Simulation summary

InGaZnO<sub>4</sub> in the amorphous state, O atom (bonded to 1 In, 2 Ga and 1 Zn; 3.96 Å from the defect) at interstitial H (charge -1; as H on metal; nearest metals Zn at 1.7 Å, Ga at 1.9 Å, In at 3.0 Å, In at 3.3 Å and Zn at 3.4 Å) by r2SCAN (remark: such values missed their lab check; a learned potential made the glass; usually not the lowest form at this charge) → quadrupole coupling C_Q of ¹⁷O -2.59 MHz, field-gradient asymmetry η 0.68